Computed values

HSE06 hybrid DFT predicts that N occupying the oxygen site in a-InGaZnO$_4$ cooled from the melt at 270 K/ps (O site, original bond lengths 1.82 Å (Ga), 2.13 Å (In), 2.18 Å (In), Fermi energy at the CBM, relative to ½N$_2$ and ½O$_2$) (remark: a learned potential made the glass; not checked against measurements, and a related check on crystals missed; one site in one model) has a formation energy in charge state +1 of 5.48 eV and a formation energy in charge state -1 of 4.07 eV. RPBE//rev-vdW-DF2 gives an adlayer of MoCp on Mo(321) (1.67 nm² cell) (remark: not checked against measurements; at best metastable in rev-vdW-DF2; a forced packing, past saturation) an E$_f$ per adsorbate at 5.4 nm⁻² (average, referenced to Mo(s), CH$_4$(g) and H$_2$(g)) of 7.97 eV. PBEsol + Landauer transport predicts that the D022 Al3Ti(112) / 7.3 F atoms per nm² / D022 Al3Ti(112) junction (listed from the bottom up, close-packed rows parallel, the two leads twinned) (remark: the same calculation in r2SCAN missed its lab check on sharp joins of pure metals; an idealized interface; its magnetic state is unsure; a lower structure may exist) has a spin-up RA product of 5.13 fΩ m² and a specific resistance of the spin-down channel of 5.13 fΩ m². RPBE//rev-vdW-DF2 gives an adlayer of dmap on Si-terminated NiSi2(111) (1.15 nm² cell, dmap: 1-dimethylamino-2-propoxide) (remark: not checked against measurements; the surface itself rearranges; a forced packing, past saturation) a mean energy of formation per adspecies at a surface density of 6.1 nm⁻², relative to CH$_4$, H$_2$O, NH$_3$ and H$_2$ gases of 8.06 eV. r2SCAN meta-GGA gives AlN in the flat-layer P6_3/mmc-type hexagonal structure (planarity imposed), 8.33% of cation sites occupied by La (in-plane lattice fixed to that of wurtzite (0001) at -1% biaxial strain, one Al$_{44}$La$_4$N$_{48}$ special quasirandom structure) (remark: not checked against measurements) an a lattice parameter of 3.152 Å and a lattice parameter c of 5.051 Å. RPBE//r²SCAN+rVV10 predicts that the reaction O-H* + O-Hf(NMe2)3* → (O)2Hf(NMe2)2* + HNMe2 (later ligand exchange; following O-H* + Hf(NMe2)4 → O-Hf(NMe2)3* + HNMe2; the grafted Hf is bonded to one O and one OH of the surface) on amorphous HfO$_2$ with 6.7×10¹⁴ OH/cm² (cell cross-section 1.19 nm² parallel to the surface) (remark: not checked against measurements; one patch of a glass that a learned potential made) has a net reaction energy to the desorbed, separated products of -0.68 eV, a best-site reaction energy, products separated of -0.74 eV, a reaction energy, final state = products on the surface before desorption of -0.30 eV and a product desorption energy of -0.38 eV. RPBE gives TiSi$_2$ [Fddd, #70] (C54 structure, axes b < a < c, in biaxial tension in (001), equal strains in the plane, free along its normal) (remark: not checked against measurements) a theoretical strength σ$_{th}$ under biaxial loading (first maximum of true stress vs. strain) of 19.2 GPa and a nominal equibiaxial strain at the stress maximum of 18 %. PBEsol ΔSCF on r²SCAN+rVV10 geometries gives a C atom (in a molecule with no bond to the surface; bonded to 3 H and C; one of 2 alike) of intact adsorbed iPrOH on low-cristobalite SiO$_2$ (101) facet carrying trimethylsilyloxy groups at 2.4/nm² and OH at 2.4/nm² (adsorbate coverage of 0.61 per nm²) (remark: not checked against measurements; one of several forms of this termination) a core-level C 1s binding-energy shift (relative to C bonded to 3 H and C in gaseous iPrOH) of -1.09 eV.